DFT results

Q: What does binary-encounter-Bethe (BEB) theory on Hartree-Fock orbitals with an ωB97M-V threshold give for gaseous Si(CF3) (name: (trifluoromethyl)silicon) (remark: not checked against measurements)?
A: The total electron-impact ionization cross section at 70 eV is 7.22 Å², the total electron-impact ionization cross section at 100 eV is 7.37 Å², the total electron-impact ionization cross section at 200 eV is 6.34 Å², the total electron-impact ionization cross section at 500 eV is 4.02 Å² and the total electron-impact ionization cross section at 1000 eV is 2.52 Å².

Q: What does r²SCAN give for Mg on Al's site at the antiphase boundary on (112) in NiAl [Pm-3m] (with a shift of 1/2[11-1]) (remark: not checked against measurements)?
A: The E_seg at the site nearest the fault plane, negative for binding is -0.157 eV.

Q: What does r2SCAN+rVV10 on rescaled r2SCAN geometries give for B trapped at a vacancy of Ti in TiSi2 [Fddd] (B next to 4 Si and 2 Ti, including the vacancy's formation, B taken from B2H6 with release of H2, removed Ti referred to the pure element) (remark: not checked against measurements)?
A: The heat of solution without zero-point correction is 4.58 eV and the solution energy including r2SCAN zero-point energy is 4.25 eV.

Task: estimate the optB88-vdW//rev-vdW-DF2 result for the dissociation of adsorbed CH2CO into adsorbed CHCO and H on Pt(111) (remark: the same calculation in rev-vdW-DF2 missed its lab check).
Answer: forward activation barrier from the adsorbed reactant 0.83 eV and transition-state energy referenced to the vapor-phase reactant -1.00 eV

Q: What does r2SCAN ΔSCF give for a fluorine interstitial (F(i)) in α-quartz SiO2 (charge +1, atom: Si with 4 O at 1.58 to 1.79 Å, 2.6 Å from the defect) (remark: such values missed their lab check; metastable, as the same atoms form a lower defect; a lower, rearranged state exists; the frozen core may make Si's shifts 10 to 20% too large)?
A: The binding-energy shift of the Si 2p photoemission peak from its position in the defect-free material is 1.83 eV, the initial-state component of the silicon 2p XPS chemical shift, referenced to the defect-free host is 1.91 eV and the final-state contribution to the Si 2p core-level shift relative to the perfect crystal is -0.08 eV.

Q: What does scalar-relativistic Hartree-Fock give for a single gas-phase pair of neutral Co and Cd atoms (most stable electronic state found, E = 0 for the dissociated atoms) (remark: not checked against measurements)?
A: The pair interaction energy at an interatomic distance of 0.3 Å is 8228.2 eV, the pair interaction energy at an interatomic distance of 0.35 Å is 5539.3 eV, the pair interaction energy at an interatomic distance of 0.4 Å is 3854.1 eV, the pair interaction energy at an interatomic distance of 0.45 Å is 2777.9 eV, the pair interaction energy at an interatomic distance of 0.5 Å is 2032.0 eV and the pair interaction energy at an interatomic distance of 0.6 Å is 1068.7 eV.

Task: estimate the PBEsol on r2SCAN geometries result for the extrinsic stacking fault on (0001) in GaN [P63mc].
Answer: −eΔφ across the fault, going toward the cation face (φ = electrostatic potential) -0.267 eV

Q: What does r2SCAN+rVV10 give for the ligand transfer F* + HI → I* + HF, which hands I to a top Zr atom (originally bonded to 5 F and 3 O) on fluorinated monoclinic ZrO2(-111) surface at a F coverage of 18.0 nm⁻² (periodic surface cell, 1.33 nm² in area) (remark: the starting site has a lower form; the surface is metastable, as it has a lower form)?
A: The ΔZPE of activation from the adsorbed state is 0.08 eV, the ΔZPE‡ (separated reactants → TS) is 0.12 eV, the change in zero-point energy on adsorption, before reaction is 0.04 eV and the difference in zero-point vibrational energy between the separated products and the separated reactants is 0.06 eV.